DFT results

RbN3 (R-3m) was studied in RPA@r²SCAN (remark: doubtful: it includes the strain energy of another functional's geometry), where its formation energy from the elements equals 0.01 eV per atom. Experimentally, RbN3 (I4/mcm) has a formation enthalpy of -0.29 kJ/mol, or -0.000751 eV/atom.